At the PBEsol on HSE06 geometries level, a Zr vacancy in monoclinic HZO in Pc (polar orthorhombic phase, Hf and Zr in alternate (001) planes, charge -1, spin 1/2, about C1 symmetry, nucleus: Hf with 7 O at 2.05 to 2.32 Å, 4.18 Å from the atom with the most spin) (remark: the state is in doubt; the isotropic part lacks core polarization) shows an isotropic ¹⁷⁷Hf hyperfine coupling a of 2.00 MHz and an axial ¹⁷⁷Hf hyperfine coupling b (A∥ = a + 2b) of 0.40 MHz.
At the DD-PBE0 on HSE06 geometries level, a Cu substitutional on Hf in baddeleyite-type hafnia (charge 0, spin 1/2, about C1 symmetry, nucleus: Hf with 7 O at 2.06 to 2.16 Å, 2.06 Å from the atom with the most spin) (remark: hardly checked against measurements for such a metal; a lower, rearranged state exists; the isotropic part lacks core polarization) shows an isotropic ¹⁷⁷Hf hyperfine coupling a of -23.4 MHz and an axial ¹⁷⁷Hf hyperfine coupling b (A∥ = a + 2b) of 0.65 MHz.